First-principles data

We ran DFT-r2SCAN on Y2PtAuGa4 (Amm2) and found that its L* (CIELAB colour) is 78, its a* coordinate in CIELAB color space is 1, its b* (CIELAB color) is 2 and its CIELAB chroma C* is 2.